Simulation summary

- RaTl3 (space group P63/mmc): DFT (r2SCAN) computed E_gap with SO coupling 0.00 eV
- YFeIrSi2 (space group I-4m2): DFT (r2SCAN) slope of ln(magnetic moment) vs. ln(volume) 6.91, inverse volume compressibility 142 GPa